DFT results

r2SCAN+rVV10 run on Mo2Te3Se (Pm) finished: elastic tensor component C11 = 158 GPa, elastic tensor component C12 = 50.3 GPa, elastic tensor component C13 = 18.6 GPa, elastic tensor component C22 = 107 GPa, elastic tensor component C23 = 18.8 GPa, elastic tensor component C33 = 26.8 GPa
r2SCAN+rVV10 run on Ba2Sn2Sb2As (C2/m) finished: occupied Sb 5s band center relative to the Fermi level = -8.59 eV, 5p orbital population per Sb atom (occupied states) = 4.0, occupied Sb 5p band center relative to the Fermi level = -1.70 eV, 4s orbital population per As atom (occupied states) = 1.7, occupied As 4s band center relative to the Fermi level = -10.11 eV, 4p orbital population per As atom (occupied states) = 4.3